Within HSE06 on r2SCAN geometries, an O atom (bonded to 2 In and 2 Zn; 3.66 Å from the defect) at interstitial H (charge -1; as a hydroxyl; nearest metals Zn at 2.5 Å, Zn at 2.6 Å, Ga at 2.7 Å, Zn at 2.8 Å and Ga at 3.2 Å) in amorphous phase of InGaZnO4 (3 K/ps quench) (remark: such values missed their lab check; a learned potential made the glass; metals trap two of the electrons, and in HSE06 such forms are almost never as stable as charge +1; includes a lasting rearrangement of the glass) is found to have a quadrupole coupling C_Q of ¹⁷O of 3.22 MHz.